{"formula": "ordered In0.5Ga0.5Se0.75Te0.25", "sg": "P3m1, no. 156", "case": "P_{Se} (site 3 of 3), 16.7% P-doped", "xc": "PBE+D3(BJ)", "remark": "doubtful", "total magnetic moment per cell [Bohr magnetons]": 0.102, "maximum spin magnetic moment on a single atom [Bohr magnetons]": 0.024}
{"formula": "dolomite-type Mg0.5Cd0.5CO3", "sg": "R-3, no. 148", "case": "Al_{C}, on 1 of 8 sublattice sites", "xc": "PBEsol", "total magnetic moment per cell [Bohr magnetons]": 1, "maximum spin magnetic moment on a single atom [Bohr magnetons]": 0.138}
{"formula": "AlBN2", "case": "Zn substituting for B in a sheet, 1 in 8", "xc": "LDA", "total magnetic moment per cell [Bohr magnetons]": 1, "maximum spin magnetic moment on a single atom [Bohr magnetons]": 0.092}
{"formula": "Al12P9Sb2As", "sg": "Cm, no. 8", "case": "V_{P}⁰ (site 4 of 6), 24-atom host supercell", "xc": "LDA", "remark": "doubtful", "total magnetic moment per cell [Bohr magnetons]": 0.000, "maximum spin magnetic moment on a single atom [Bohr magnetons]": 0.000}
{"formula": "TiSiC2", "sg": "P3m1, no. 156", "case": "Bi_{Si} (site 1 of 3), 16.7% Bi-doped", "xc": "PBEsol", "remark": "doubtful: the moment doesn't fit the electron count, so bands are partly filled on this k-mesh", "total magnetic moment per cell [Bohr magnetons]": 0.755, "maximum spin magnetic moment on a single atom [Bohr magnetons]": 0.149}
{"formula": "Si6CN7", "sg": "Pm, no. 6", "case": "close dopant pair", "xc": "PBEsol", "total magnetic moment per cell [Bohr magnetons]": 2, "maximum spin magnetic moment on a single atom [Bohr magnetons]": 0.379, "pair interaction energy (negative = attractive) [eV]": -0.063}
{"formula": "rhombohedral BiFeO3", "case": "Ge_{Bi}, on 1 of 6 sublattice sites", "xc": "PBE", "remark": "doubtful", "total magnetic moment per cell [Bohr magnetons]": 0.275, "maximum spin magnetic moment on a single atom [Bohr magnetons]": 3.716}
{"formula": "ordered Sc0.4In0.2Al0.4N", "sg": "R-3m, no. 166", "case": "Cd_{Al}, on 1 of 8 sublattice sites", "xc": "PBE", "total magnetic moment per cell [Bohr magnetons]": 0.997, "maximum spin magnetic moment on a single atom [Bohr magnetons]": 0.142}
{"formula": "InGa3Se2S2", "sg": "P3m1", "case": "Pb substituting for Ga (next to 1 In and 3 Se), 1 in 12", "xc": "PBE+D3(BJ)", "remark": "doubtful: the moment doesn't fit the electron count, so bands are partly filled on this k-mesh", "total magnetic moment per cell [Bohr magnetons]": 0.728, "maximum spin magnetic moment on a single atom [Bohr magnetons]": 0.067}
{"formula": "Mg2Cd2Se3Te", "sg": "P3m1", "case": "neutral Mg vacancy (next to 4 Se), 32-atom cell", "xc": "LDA", "remark": "doubtful: the moment doesn't fit the electron count, so bands are partly filled on this k-mesh", "total magnetic moment per cell [Bohr magnetons]": 1.554, "maximum spin magnetic moment on a single atom [Bohr magnetons]": 0.157}
{"formula": "ordered In0.5Al0.25Ga0.25S0.25Se0.75", "sg": "P3m1, no. 156", "case": "Ge_{Al}, on 1 of 4 sublattice sites", "xc": "vdW-DF", "remark": "doubtful: the moment doesn't fit the electron count, so bands are partly filled on this k-mesh", "total magnetic moment per cell [Bohr magnetons]": 0.556, "maximum spin magnetic moment on a single atom [Bohr magnetons]": 0.150}
{"formula": "Pb6SeTe5", "sg": "P-3m1, no. 164", "case": "Sb_{Pb} (site 3 of 3), on 1 of 18 sublattice sites", "xc": "LDA", "remark": "doubtful", "total magnetic moment per cell [Bohr magnetons]": 0.324, "maximum spin magnetic moment on a single atom [Bohr magnetons]": 0.073}